DFT results

Al8Si (aluminum silicide) (#139), (101) slab, 10.8 Å film | DFT-HSE06 | work function: 4.3 eV
AgCu3 (Imma), (001) surface, 22.1 Å film | HSE12s | work function: 4.1 eV